First-principles data

Q: What does rev-vdW-DF2 give for SiH2I on Co/Si-terminated CoSi(100) with 0.6 iPr-dad nm⁻² preadsorbed (1.56 nm² cell, iPr-dad: 1,4-diisopropyl-1,4-diazabutadiene)?
A: The nearest surface Co distance from adsorbate Si is 2.22 angstrom, the minimum Si-Si bond length between adsorbate and surface is 2.62 angstrom, the nearest surface Co distance from adsorbate H is 1.58 angstrom, the nearest surface Co distance from adsorbate I is 2.64 angstrom, the nearest surface Si distance from adsorbate I is 3.09 angstrom and the d_max(Si-H) within the adsorbate is 1.75 angstrom.